Calculated properties

Crystal, Symmetry, Case, Method, Remark, Result, expt.
Cd4SSe3, R3m, -2% biaxial strain in the (0001) plane, Stillinger-Weber (force field), without LO-TO splitting, highest optical phonon frequency at Γ 368 cm^-1, -
LiZn2AlS4, I-42m, -, DSH, -, calculated electronic band gap 4.89 eV, -
Nb₇Pt, No. 123, -, SG4, "doubtful: the average over energy may be far from the value at the Fermi level itself, and can even change the other way", D(E) averaged from about 0.2 eV below to about 0.2 eV above EF 0.737 states/eV per atom, -
AgAuPtY, No. 119, +0.5% uniaxial strain along [001], r2SCAN, -, avg. transverse strain εT -0.262 %, -
Pb3ZnS3Te, R3m, -, BLYP, doubtful: it relaxed to a cell whose proportions differ from the given one's by over 8%, ΔEf -0.54 eV atom⁻¹, -
CaCdAl8O14, C2, +0.75% uniaxial strain along [010], PBEsol, -, calculated electronic band gap 3.46 eV, -
tetranickel nitride, No. 221, "+2.4% biaxial strain in the (001) plane, other dimensions held", r2SCAN, -, lowest q = 0 optical phonon frequency ν_opt (minus sign if imaginary) 137.6 cm^-1, -
SrNiF6, R-3m, -3% biaxial strain in the (11-20) plane, PBEsol+SOC, -, calculated Eg (direct) 1.473 eV, -
AlHfSi, No. 153, -, HISS, -, calculated electronic band gap 0.00 eV, -
CdClF₂In, No. 99, -, rVV10, -, frequency of the highest optical mode at Γ in the computed cell 402.9 cm^-1, -
diphosphorus trisulfide, No. 31, -, r2SCAN+D3(BJ), -, average volume per atom 24.7 Å3/atom, -
GeHgO₃, No. 167, -, LDA, doubtful: it includes the strain energy of another functional's geometry, ΔEf -1.33 eV atom⁻¹, -
AgMo₆Pt, No. 200, -, EAM (force field), -, bulk elastic modulus 237 GPa, -
calcium thioaluminate, No. 97, -, LDA, -, lowest q = 0 optical phonon frequency ν_opt (minus sign if imaginary) 83.48 cm^-1, -
TlHS, P-1, -, rVV10, -, frequency of the highest optical mode at Γ in the computed cell 4257 cm^-1, -
LaYSc2Au4Si4, C2/m, -, PBEsol, -, D(E) averaged from about 0.4 eV below to about 0.4 eV above EF 0.508 states/eV per atom; modulus of rigidity (Hill average) 50.85 GPa; E_Hill 132.2 GPa; Poisson's ratio νH in the Hill approximation 0.300; aggregate compressional wave velocity VP 4.513 km s⁻¹; aggregate shear-wave velocity VS 2.413 km s⁻¹, -
AlLu, No. 221, -1.6% uniaxial strain along [001], HSE06, -, calculated electronic band gap 0.00 eV, -
Br₅LiSn₂, No. 1, -, DD-r2SCANH+SOC, -, calculated Eg (direct) 3.069 eV, -
Cu₄GaHf, No. 216, -, PBEsol, -, ΔEf -0.15 eV atom⁻¹, -
Cd₂SeTe, No. 31, -, PBEsol, -, average volume per atom 31.0 Å3/atom, -
Sc2SnSe5, P-1, -, rVV10, without LO-TO splitting, highest optical phonon frequency at Γ 245 cm^-1, -
Ru3Zn, P-6m2, +2% biaxial strain in the (10-10) plane, r2SCAN+SOC, -, D(E) averaged from about 0.2 eV below to about 0.2 eV above EF 0.580 states/eV per atom; average Fermi velocity 5.022 10⁵ m/s, -
Ga6N2P3As, P3m1, +2% biaxial strain in the (0001) plane, HSE06, -, average volume per atom 18.2 Å3/atom, -
AsGaInN, No. 6, -, r2SCAN, without LO-TO splitting, highest optical phonon frequency at Γ 533 cm^-1, -
AlSnTa, No. 74, -, r2SCAN, -, mean separation ⟨d⟩ between aluminum and its 15 closest neighbors 3.534 Å, -
Pt₂S₆SeSn₂Te, No. 8, -, rVV10, -, lowest q = 0 optical phonon frequency ν_opt (minus sign if imaginary) 64.82 cm^-1, -
AsIn₅N₂P₂, No. 160, -, PET-OMat-S (machine-learned potential), without LO-TO splitting, highest optical phonon frequency at Γ 490 cm^-1, -
mercuric bromide, No. 156, -, PET-OMat-S (machine-learned potential), doubtful: it includes the strain energy of another functional's geometry, ΔEf -0.54 eV atom⁻¹, "HgBr2 (orthorhombic, Cmc21): formation enthalpy = -170.7 kJ/mol (298.15 K)"
AlNiTi, No. 194, -, HSE06, -, bulk elastic modulus 147 GPa, -
Hg₄MgSe₅, No. 160, on the lattice of MgCd4Se5, PET-MAD-S 1.6 (machine-learned potential), -, lowest q = 0 optical phonon frequency ν_opt (minus sign if imaginary) 16.64 cm^-1, -
Hf3ScTi4P4, I4mm, -, GAM, -, average volume per atom 15.4 Å3/atom, -
CdPSb, No. 5, +1.5% uniaxial strain along [100], r2SCAN, -, calculated electronic band gap 0.41 eV, -